{"formula": "(2×2) phase of fcc-site O on Ir(111) at 1/4 ML coverage", "case": "surface Ir atom (bonded to 9 Ir, and to C of the adsorbate; 1.0 Å below the adsorbate-free surface's top heavy atom) beside intact adsorbed dicobalt hexacarbonyl tert-butylacetylene, areal coverage of 0.98 per square nanometer", "xc": "r2SCAN+rVV10", "remark": "at best metastable, as a reacted form is lower", "shortest bond length Ir-Ir [Å]": 2.71, "longest bond length Ir-Ir [Å]": 2.88, "bond length Ir-C (to the adsorbate) [Å]": 2.07}